DFT results

When LiVOsSn (F-43m, #216) is calculated with MS0, the computed bandgap energy is 0.44 eV. When ordered Sr0.5Ca0.5MgAg2 (Pmm2, #25) (biaxially strained by -1.2% in the (010) plane) is calculated with GGA-PBEsol, the DOS near EF (about ±0.2 eV) is 0.456 states/eV per atom, the E(ε) − E(0) is 1.565 meV atom⁻¹ and the avg. in-plane stress (+ = tension) is -0.788 GPa. We ran r2SCAN+rVV10 on SrBi2S4 (Cmcm, #63) (remark: doubtful: it includes the strain energy of another functional's geometry) and found that its E_form is -1.07 eV per atom. We ran MACE-MPA-0 (machine-learned potential) on Ag3VSe4 (Imm2, #44) and found that its E_form is -0.25 eV per atom. We ran WC on ordered Si0.5Sn0.5 (P63mc, #186) (biaxially strained by +3% in the (0001) plane) (remark: without LO-TO splitting) and found that its highest optical phonon frequency at Γ is 330 cm^-1. When PdNiSi (P4/nmm) is calculated with HSE06 hybrid DFT, the DOS near EF (about ±0.2 eV) is 0.102 states/eV per atom. We ran BLYP on HfPd (Pmma, #51) and found that its DOS near EF (about ±0.4 eV) is 0.899 states/eV per atom. When Mn5FeCo4 (P4/mmm, #123) is calculated with rVV10, the DOS near EF (about ±0.2 eV) is 0.909 states/eV per atom, the near-EF spin polarization is 78.37 % and the largest single-site spin moment (m_max) is 2.706 μB. We ran HSE06 hybrid DFT on Mn2FeSn3 (Cmmm, #65) and found that its DOS near EF (about ±0.2 eV) is 0.287 states/eV per atom, its near-EF spin polarization is 11.79 % and its largest single-site spin moment (m_max) is 4.087 μB. When Cu3Pd3In2SnSb (Pm, #6) is calculated with r2SCAN meta-GGA, the shortest Sb–neighbor distance in the first coordination shell is 2.471 Å and the maximum first-shell Sb–neighbour separation r_max is 2.952 Å. We ran r2SCAN meta-GGA on ordered Hg0.25Zn0.75Se0.125S0.125Te0.75 (Cm, #8) and found that its average volume per atom is 28.3 A^3/atom. When Y2Zn2Cu (C2/m, #12) is calculated with DFT-LDA, the E_form is -0.35 eV per atom. We ran MACE-MPA-0 (machine-learned potential) on GaBN2 (P3m1, #156) (remark: without LO-TO splitting) and found that its highest optical phonon frequency at Γ is 989 cm^-1. We ran r2SCAN meta-GGA on Ti3RuZn2 (I4/mmm, #139) (I4/mmm ordered phase, 67% dissimilar pairs) and found that its average volume per atom is 15.0 A^3/atom. When Co3NiAl2 (Cm, #8) is calculated with OFR2, the DOS near EF (about ±0.2 eV) is 0.926 states/eV per atom, the near-EF spin polarization is -46.71 % and the largest single-site spin moment (m_max) is 1.386 μB. When Sr2PtIn3Ga4 (P-4m2) is calculated with WC (remark: doubtful), the DOS near EF (about ±0.2 eV) is 0.339 states/eV per atom.